DFT results

harmonic transition-state theory on RPBE//rev-vdW-DF2 run on reaction Rh(cod)(Cp)* → Rh(cod)* + (Cp)* on Rh(111) precovered with 7.6 O per nm², 1.57 nm² cell, cod: 1,5-cyclooctadiene (remark: the layer has a lower arrangement that the search missed; the search may have missed a lower arrangement of the layer; the path may rise further; any barrier to entering the layer is left out; only an estimate, as no saddle converged; may be too fast, as any rise to the separated fragments isn't counted) finished: log₁₀ of the reaction probability per gas-surface collision at 300 °C, without blocking by the layer = -15.1